First-principles data

We ran HSEsol+SOC on IrCuAl2 (Cmme, #67) and found that its electronic density of states near the Fermi level (within about 0.4 eV) is 0.066 states/eV per atom. When BeAs2 (C2/c) is calculated with DFT-LDA (remark: doubtful: it includes the strain energy of another functional's geometry), the E_f is -0.1 eV/atom. When 3R-calcium digermanide (11-20) (R-3m, #166) (9.9 Å thick) is calculated with DFT (PBEsol), the electronic density of states near the Fermi level (within about 0.2 eV) is 0.552 states/eV per atom. We ran HSE06 hybrid DFT on neutral Si on the Au site (site 1 of 3) in La2Au4Al3Si (P-4m2, #115) (periodic cell with 30 atoms) and found that its electronic density of states near the Fermi level (within about 0.4 eV) is 0.343 states/eV per atom. We ran DFT (PBEsol) on Sc2Mn2Fe3CoC2 (Fmmm, #69) and found that its compression modulus is 203 GPa. We ran rVV10 on BiSbSe2Te (P2_1/m, #11) and found that its G_Hill is 20.43 GPa, its polycrystalline Young's modulus (Hill) is 51.38 GPa and its Poisson's ratio (Voigt–Reuss–Hill average) is 0.257. When Hf2Co4Ga3 (001) (C2/m, #12) (7.8 Å thick) is calculated with HSE06 hybrid DFT, the electronic density of states near the Fermi level (within about 0.2 eV) is 0.395 states/eV per atom, the degree of spin polarisation around E_F is -1.33 % and the highest spin moment of any atom is 1.800 Bohr magnetons. When a neutral O vacancy (site 1 of 4) in Hf2TiN2O3 (Amm2) (48-atom cell) is calculated with HSE06 hybrid DFT, the calculated energy gap between occupied and unoccupied states is 1.652 eV. When ordered In0.8Ga0.2P0.8As0.2 (010) (Imm2, #44) (6.2 Å thick) is calculated with HISS (remark: doubtful: it includes the strain energy of another functional's geometry), the surface energy per unit area is 0.8 J m-2. We ran HSE06 hybrid DFT on ordered Hf0.5Ti1.5C (P-3m1, #164) and found that its electronic density of states near the Fermi level (within about 0.4 eV) is 0.536 states/eV per atom. When Ta incorporated on the Y sublattice in 2H delafossite YCuO2 (25% Ta doping) is calculated with r2SCAN meta-GGA, the cell parameter a is 3.526 Å, the lattice parameter c is 10.96 Å, the average nearest-neighbor distance at the 6-coordinate dopant site is 2.114 Å and the relative change in volume per atom is -3.655 %. When Cs3Rb2CuBi2 (R-3m, #166) is calculated with HSE06 hybrid DFT, the calculated band gap is 1.0 eV. We ran r2SCAN meta-GGA on Co incorporated on the Mn sublattice in Hf3Mn2Ir (P4/mmm, #123) (1 in every 8 substituted) and found that its electronic density of states near the Fermi level (within about 0.4 eV) is 0.625 states/eV per atom, its degree of spin polarisation around E_F is -29.39 %, its net μ_spin per cell is 0.526 Bohr magnetons and its highest spin moment of any atom is 1.111 Bohr magnetons. We ran DFT (PBEsol) on a (100) film of CaCuP2 (about 10 Å thick (on the ordered crystal's own axes), with La for the outermost Ca) and found that its WF is 4.0 eV. When a neutral Ni vacancy (site 2 of 2) in FeCoNiB3 (Cm, #8) (periodic cell with 36 atoms) is calculated with N12, the electronic density of states near the Fermi level (within about 0.4 eV) is 0.513 states/eV per atom, the degree of spin polarisation around E_F is -6.53 %, the net μ_spin per cell is 4.526 Bohr magnetons and the highest spin moment of any atom is 1.006 Bohr magnetons. When Al4GaNP4 (Imm2, #44) is calculated with HSE06@PBE, the calculated band gap is 1.3 eV. We ran EAM (force field) on TaPt4 (001) (I4/m, #87) (11.7 Å thick) and found that its surface energy per unit area is 2.0 J m-2. When Si substituting for Ga (10-fold site) in Mg6Ga5N (R-3c) (1 in 10) is calculated with r2SCAN+SOC, the substitution energy is 0.7 eV. We ran PBEsol+U on scheelite scandium vanadate (001) (13.2 Å thick) and found that its surface energy per unit area is 0.6 J m-2. When Au2ZnAl2 (010) (Pmmn, #59) (10.8 Å thick) is calculated with r2SCAN+rVV10+SOC (remark: doubtful: it includes the strain energy of another functional's geometry), the surface energy per unit area is 1.3 J m-2. We ran MS0 on Sr3Zn3Ga (001) (P-1, #2) (14.6 Å thick) and found that its electronic density of states near the Fermi level (within about 0.2 eV) is 0.677 states/eV per atom. When V3Mo3Al (P-1, #2) is calculated with MACE-MPA-0 (machine-learned potential), the E_f is -0.1 eV/atom. We ran M11 on Cs2LiAgCl4 (P4mm) and found that its onset energy of strong light absorption (abs. coeff. 10/μm) is 10.16 eV, its reflectance at 589 nm is 4.044 %, its index of refraction at 589 nm is 1.503, its absorption index k at 589 nm is 0.000, its index of refraction at 193 nm is 1.574 and its absorption index k at 193 nm is 0.000. When Sc2Zn2Al (100) (P4/mbm, #127) (6.7 Å thick) is calculated with AM05, the calculated band gap is 0.0 eV.